Computed values

Q: What does LAK + Landauer transport give for the B-doped Σ5 (001) twist grain boundary of bcc Mo (interstitial occupancy, solute areal density of 2.01×10¹⁴ cm⁻²) (remark: the same calculation in r2SCAN missed its lab check on pure metals' clean boundaries; may not be converged)?
A: The specific resistance added to the clean boundary's is 0.2 fΩ m², the specific resistance is 1.39 fΩ m², the mean electron reflection probability is 62.4 % and the Landauer conductance per area is 0.4494 ×10¹⁵ S/m².

Q: What does LAK + Landauer transport give for O at an asymmetric GB (misorientation angle 77°, planes (9 -5 -4 -3)/(-3 8 -5 -7)) in Ru (hcp) (lowest arrangement found, 8.69 solute atoms per nm²) (remark: the same calculation in r2SCAN missed its lab check on pure metals' clean boundaries; the solute changed the boundary's structure; a lower structure may exist)?
A: The specific resistance added to the clean boundary's is 0.311 fΩ m², the specific resistance is 1.02 fΩ m², the mean electron reflection probability (incident from the (9 -5 -4 -3) grain) is 60.5 %, the mean electron reflection probability (incident from the (-3 8 -5 -7) grain) is 63.5 % and the Landauer conductance per area is 0.6057 ×10¹⁵ S/m².